V-Ru-Ir-Pt compound VRuIrPt in Pmmm by r2SCAN → worst-axis resistivity scaling figure of merit ρ0 × λ 12.3 ×10⁻¹⁶ Ω m²
La-Au-Sn compound La₃AuSn₃ in C2/m by r2SCAN → worst-axis resistivity scaling figure of merit ρ0 × λ 73.3 ×10⁻¹⁶ Ω m²
Mg6CuIn2 in P-62m by r2SCAN → worst-axis resistivity scaling figure of merit ρ0 × λ 15.8 ×10⁻¹⁶ Ω m²
Ca-Fe-Rh compound Ca₂FeRh₂ in Immm by r2SCAN → worst-axis resistivity scaling figure of merit ρ0 × λ 30.0 ×10⁻¹⁶ Ω m²
Sc₂ZnB₆ (scandium zinc boride) in Pbam by r2SCAN → worst-axis resistivity scaling figure of merit ρ0 × λ 41.1 ×10⁻¹⁶ Ω m²
Ba-Y-Pt compound BaYPt₁₀ in Pmmm by r2SCAN → worst-axis resistivity scaling figure of merit ρ0 × λ 16.2 ×10⁻¹⁶ Ω m²
Fe-Pd compound FePd₂ in I4/mmm by r2SCAN → worst-axis resistivity scaling figure of merit ρ0 × λ 14.2 ×10⁻¹⁶ Ω m², charge-current spin polarization Pj 29 %
La-Ag-Zn compound La₂Ag₃Zn₂ in Cmcm by r2SCAN → worst-axis resistivity scaling figure of merit ρ0 × λ 29.3 ×10⁻¹⁶ Ω m²